First-principles data

Task: estimate the HSE06 + SOC result for holes in sulvanite Cu3VS4.
Answer: peak relaxation-time-normalized power factor at room temperature 17 ×10¹⁰ W/(m K² s), peak relaxation-time-normalized power factor at 600 K 45 ×10¹⁰ W/(m K² s) and peak relaxation-time-normalized power factor at 900 K 66 ×10¹⁰ W/(m K² s)

Q: What does r2SCAN + SOC give for electron transport in monoclinic Ba2YCu5S6 (C2/m) (remark: The undoped crystal's own electrons and holes change the coefficient by 10 μV/K or more up to 10¹⁸ per cm³ at 900 K, and the second set's often at heavier doping and lower temperature too. Those values hang on the gap, and on giving electrons and holes the same relaxation time. r2SCAN usually makes a gap too narrow. HSE06 gives these bands a gap of 1.83 eV)?
A: The maximum power factor divided by relaxation time at 600 K with a Seebeck coefficient magnitude of at least 100 μV/K is 13 ×10¹⁰ W/(m K² s).

Task: estimate the r2SCAN + SOC result for electron transport in cubic Ca6ZrO8 (Fm-3m).
Answer: peak relaxation-time-normalized power factor at room temperature 12 ×10¹⁰ W/(m K² s), peak relaxation-time-normalized power factor at 600 K 33 ×10¹⁰ W/(m K² s) and peak relaxation-time-normalized power factor at 900 K 58 ×10¹⁰ W/(m K² s)

Q: What does HSE06 + SOC give for electron transport in monoclinic Bi2O2(SO4) (C2/c)?
A: The maximum power factor divided by relaxation time at room temperature with a Seebeck coefficient magnitude of at least 100 μV/K is 4.7 ×10¹⁰ W/(m K² s).

Q: What does HSE06 + SOC give for holes in tetragonal AgCd2AlSe4 (I-42m)?
A: The maximum power factor divided by relaxation time at room temperature with a Seebeck coefficient magnitude of at least 100 μV/K is 14 ×10¹⁰ W/(m K² s).

Q: What does HSE06 + SOC give for electron transport in tetragonal Be4Te3Se (P-4m2)?
A: The maximum power factor divided by relaxation time at room temperature with a Seebeck coefficient magnitude of at least 100 μV/K is 6.0 ×10¹⁰ W/(m K² s) and the maximum power factor divided by relaxation time at 900 K with a Seebeck coefficient magnitude of at least 100 μV/K is 42 ×10¹⁰ W/(m K² s).

Q: What does r2SCAN + SOC give for electron transport in tetragonal Ca2As (I4/mmm) (remark: The undoped crystal's own electrons and holes change the coefficient by 10 μV/K or more up to 10²⁰ per cm³ at 300 K, up to 10²⁰ at 600 K and up to 10²¹ at 900 K, and the second set's often at heavier doping and lower temperature too. Those values hang on the overlap, and on giving electrons and holes the same relaxation time. r2SCAN can close a real gap. HSE06 gives these bands a gap of 0.39 eV)?
A: The peak relaxation-time-normalized power factor at room temperature is 3.2 ×10¹⁰ W/(m K² s), the peak relaxation-time-normalized power factor at 600 K is 6.6 ×10¹⁰ W/(m K² s) and the peak relaxation-time-normalized power factor at 900 K is 14 ×10¹⁰ W/(m K² s).

Q: What does r2SCAN + SOC give for electrons in Nb2O3 (C2/c) (remark: The undoped crystal's own electrons and holes change the coefficient by 10 μV/K or more up to 10²¹ per cm³ at 300 K, up to 10²¹ at 600 K and up to 10²¹ at 900 K, and the second set's often at heavier doping and lower temperature too. Those values, of which some even have their sign reversed, hang on the overlap, and on giving electrons and holes the same relaxation time. r2SCAN can close a real gap. HSE06 gives these bands no gap)?
A: The peak relaxation-time-normalized power factor at 600 K is 0.065 ×10¹⁰ W/(m K² s) and the peak relaxation-time-normalized power factor at 900 K is 0.29 ×10¹⁰ W/(m K² s).

Q: What does r2SCAN + SOC give for holes in α-LiAlH4 (P21/c)?
A: The peak relaxation-time-normalized power factor at room temperature is 9.7 ×10¹⁰ W/(m K² s), the peak relaxation-time-normalized power factor at 600 K is 23 ×10¹⁰ W/(m K² s) and the peak relaxation-time-normalized power factor at 900 K is 33 ×10¹⁰ W/(m K² s).

Q: What does r2SCAN + SOC give for electron transport in trigonal BaSn2 (P-3m1) (remark: The undoped crystal's own electrons and holes change the coefficient by 10 μV/K or more up to 10²⁰ per cm³ at 300 K, up to 10²⁰ at 600 K and up to 10²⁰ at 900 K, and the second set's often at heavier doping and lower temperature too. Those values, of which some even have their sign reversed, hang on the overlap, and on giving electrons and holes the same relaxation time. r2SCAN can close a real gap. HSE06 gives these bands no gap)?
A: The maximum power factor divided by relaxation time at room temperature with a Seebeck coefficient magnitude of at least 100 μV/K is 24 ×10¹⁰ W/(m K² s).

Task: estimate the r2SCAN + SOC result for electrons in HfZrO4 (P-1).
Answer: peak relaxation-time-normalized power factor at room temperature 7.9 ×10¹⁰ W/(m K² s), peak relaxation-time-normalized power factor at 600 K 21 ×10¹⁰ W/(m K² s) and peak relaxation-time-normalized power factor at 900 K 33 ×10¹⁰ W/(m K² s)

Q: What does HSE06 + SOC give for electrons in Al2HfO5 (Cmcm)?
A: The peak relaxation-time-normalized power factor at room temperature is 11 ×10¹⁰ W/(m K² s), the peak relaxation-time-normalized power factor at 600 K is 26 ×10¹⁰ W/(m K² s) and the peak relaxation-time-normalized power factor at 900 K is 39 ×10¹⁰ W/(m K² s).

Q: What does r2SCAN + SOC give for electron transport in trigonal SrCd2P2 (P-3m1)?
A: The peak relaxation-time-normalized power factor at room temperature is 12 ×10¹⁰ W/(m K² s), the peak relaxation-time-normalized power factor at 600 K is 39 ×10¹⁰ W/(m K² s) and the peak relaxation-time-normalized power factor at 900 K is 72 ×10¹⁰ W/(m K² s).

Task: estimate the r2SCAN + SOC result for electron transport in orthorhombic SrSn2O3 (Pcca).
Answer: peak relaxation-time-normalized power factor at room temperature 10 ×10¹⁰ W/(m K² s), peak relaxation-time-normalized power factor at 600 K 24 ×10¹⁰ W/(m K² s) and peak relaxation-time-normalized power factor at 900 K 35 ×10¹⁰ W/(m K² s)

Task: estimate the HSE06 + SOC result for electron transport in tugtupite (Na4BeAlSi4O12Cl).
Answer: peak relaxation-time-normalized power factor at room temperature 3.0 ×10¹⁰ W/(m K² s), peak relaxation-time-normalized power factor at 600 K 8.3 ×10¹⁰ W/(m K² s) and peak relaxation-time-normalized power factor at 900 K 15 ×10¹⁰ W/(m K² s)

Q: What does HSE06 + SOC give for electron transport in orthorhombic CsLuCdTe3 (Cmcm)?
A: The peak relaxation-time-normalized power factor at room temperature is 7.6 ×10¹⁰ W/(m K² s), the peak relaxation-time-normalized power factor at 600 K is 17 ×10¹⁰ W/(m K² s) and the peak relaxation-time-normalized power factor at 900 K is 27 ×10¹⁰ W/(m K² s).

Task: estimate the HSE06 + SOC result for electron transport in orthorhombic BaSn3Te4 (Cmmm).
Answer: peak relaxation-time-normalized power factor at room temperature 12 ×10¹⁰ W/(m K² s), peak relaxation-time-normalized power factor at 600 K 44 ×10¹⁰ W/(m K² s) and peak relaxation-time-normalized power factor at 900 K 90 ×10¹⁰ W/(m K² s)

Task: estimate the r2SCAN + SOC result for electron transport in orthorhombic MoO2Cl2·H2O (Pmn21).
Answer: peak relaxation-time-normalized power factor at room temperature 21 ×10¹⁰ W/(m K² s), peak relaxation-time-normalized power factor at 600 K 32 ×10¹⁰ W/(m K² s) and peak relaxation-time-normalized power factor at 900 K 39 ×10¹⁰ W/(m K² s)

Task: estimate the HSE06 + SOC result for holes in langasite-type strontium tantalum gallium silicate.
Answer: peak relaxation-time-normalized power factor at room temperature 12 ×10¹⁰ W/(m K² s), peak relaxation-time-normalized power factor at 600 K 11 ×10¹⁰ W/(m K² s) and peak relaxation-time-normalized power factor at 900 K 11 ×10¹⁰ W/(m K² s)

Task: estimate the HSE06 + SOC result for holes in ScPSe2S2 (P-1).
Answer: peak relaxation-time-normalized power factor at room temperature 9.3 ×10¹⁰ W/(m K² s), peak relaxation-time-normalized power factor at 600 K 15 ×10¹⁰ W/(m K² s) and peak relaxation-time-normalized power factor at 900 K 18 ×10¹⁰ W/(m K² s)

Task: estimate the HSE06 + SOC result for electron transport in tetragonal Zr2NiRuSb2 (I-42d).
Answer: peak relaxation-time-normalized power factor at room temperature 6.5 ×10¹⁰ W/(m K² s), peak relaxation-time-normalized power factor at 600 K 18 ×10¹⁰ W/(m K² s) and peak relaxation-time-normalized power factor at 900 K 32 ×10¹⁰ W/(m K² s)

Q: What does r2SCAN + SOC give for electron transport in alpha-strontium disilicide (remark: The undoped crystal's own electrons and holes change the coefficient by 10 μV/K or more up to 10²⁰ per cm³ at 300 K, up to 10²¹ at 600 K and up to 10²¹ at 900 K, and the second set's often at heavier doping and lower temperature too. Those values, of which some even have their sign reversed, hang on the overlap, and on giving electrons and holes the same relaxation time. r2SCAN can close a real gap. HSE06 gives these bands a gap of 0.05 eV)?
A: The peak relaxation-time-normalized power factor at room temperature is 9.5 ×10¹⁰ W/(m K² s), the peak relaxation-time-normalized power factor at 600 K is 12 ×10¹⁰ W/(m K² s) and the peak relaxation-time-normalized power factor at 900 K is 8.4 ×10¹⁰ W/(m K² s).

Q: What does r2SCAN + SOC give for holes in monoclinic MgInF3 (C2/m)?
A: The peak relaxation-time-normalized power factor at room temperature is 19 ×10¹⁰ W/(m K² s), the peak relaxation-time-normalized power factor at 600 K is 38 ×10¹⁰ W/(m K² s) and the peak relaxation-time-normalized power factor at 900 K is 48 ×10¹⁰ W/(m K² s).

Task: estimate the r2SCAN + SOC result for holes in orthorhombic CuIrSiS4 (Imma) (remark: The undoped crystal's own electrons and holes change the coefficient by 10 μV/K or more up to 10¹⁸ per cm³ at 900 K, and the second set's often at heavier doping and lower temperature too. Those values hang on the gap, and on giving electrons and holes the same relaxation time. r2SCAN usually makes a gap too narrow. HSE06 gives these bands a gap of 2.05 eV).
Answer: peak relaxation-time-normalized power factor at room temperature 30 ×10¹⁰ W/(m K² s), peak relaxation-time-normalized power factor at 600 K 50 ×10¹⁰ W/(m K² s) and peak relaxation-time-normalized power factor at 900 K 55 ×10¹⁰ W/(m K² s)